Calculations on InAlGa2As2Bi2 (space group Pm) with DFT (LDA) yield a wavenumber of the lowest-lying optical phonon at the Brillouin zone centre (negative if imaginary) of 30.87 cm-1.
Calculations on Ru2CeSi2 (space group I4/mmm, No. 139) (biaxially strained by -1% in the (001) plane) with SevenNet-0 (machine-learned potential) yield a wavenumber of the lowest-lying optical phonon at the Brillouin zone centre (negative if imaginary) of 82.52 cm-1.
Calculations on Al$_{2}$PSb (space group P3m1, #156) (pressurized to 3 GPa) with PET-MAD-S 1.6 (machine-learned potential) yield a wavenumber of the lowest-lying optical phonon at the Brillouin zone centre (negative if imaginary) of 71.32 cm-1.
With DFT (PBE), we obtain for ZrTaN2 (space group P-6m2) (-2.25% uniaxial strain along [11-20], other dimensions held) a wavenumber of the lowest-lying optical phonon at the Brillouin zone centre (negative if imaginary) of 138.9 cm-1.
With DFT (PBEsol), we obtain for Ta$_{2}$MoHg (space group Fm$\bar{3}$m, #225) a wavenumber of the lowest-lying optical phonon at the Brillouin zone centre (negative if imaginary) of 116.7 cm-1.
With PET-OMat-S (machine-learned potential), we obtain for Nb2CGe (space group P63/mmc) (on the lattice of Nb2CSn) a wavenumber of the lowest-lying optical phonon at the Brillouin zone centre (negative if imaginary) of 57.91 cm-1.
With PET-OMat-S (machine-learned potential), we obtain for PdNi$_{3}$GeSi$_{3}$ (space group Pm, #6) a wavenumber of the lowest-lying optical phonon at the Brillouin zone centre (negative if imaginary) of 114.3 cm-1.
Calculations on Li3PS4 (space group I-42m) (+2% uniaxial strain along [110]) with DFT (r2SCAN) yield a wavenumber of the lowest-lying optical phonon at the Brillouin zone centre (negative if imaginary) of 103.7 cm-1.
With DFT (r2SCAN), we obtain for Pt2GeSi (space group P4/mmm) a wavenumber of the lowest-lying optical phonon at the Brillouin zone centre (negative if imaginary) of -70.10 cm-1.
With DFT (PBEsol), we obtain for CSi$_{13}$ (space group R3, #146) a wavenumber of the lowest-lying optical phonon at the Brillouin zone centre (negative if imaginary) of 156.1 cm-1.
Calculations on CdHgTe$_{2}$ (space group R3m, #160) with DFT (PBE) yield a wavenumber of the lowest-lying optical phonon at the Brillouin zone centre (negative if imaginary) of 23.64 cm-1.
Calculations on Ta$_{3}$Ru$_{2}$Rh$_{2}$Co$_{5}$ (space group Pmm2, #25) with MACE-MPA-0 (machine-learned potential) yield a wavenumber of the lowest-lying optical phonon at the Brillouin zone centre (negative if imaginary) of 83.04 cm-1.
With PET-OMAD-S (machine-learned potential), we obtain for ZrMoO$_{6}$ (space group Pmm2, #25) a wavenumber of the lowest-lying optical phonon at the Brillouin zone centre (negative if imaginary) of -170.1 cm-1.
With DFT (PBE), we obtain for Ga$_{2}$AlAs$_{2}$P (space group I$\bar{4}$m2, #119) a wavenumber of the lowest-lying optical phonon at the Brillouin zone centre (negative if imaginary) of 79.91 cm-1.
With PET-OMat-S (machine-learned potential), we obtain for ZnTi$_{2}$P$_{2}$Cl$_{2}$ (space group Cm, #8) a wavenumber of the lowest-lying optical phonon at the Brillouin zone centre (negative if imaginary) of 80.24 cm-1.
With PET-MAD-S 1.6 (machine-learned potential), we obtain for NbSi$_{3}$C$_{4}$ (space group P3m1, #156) a wavenumber of the lowest-lying optical phonon at the Brillouin zone centre (negative if imaginary) of 118.8 cm-1.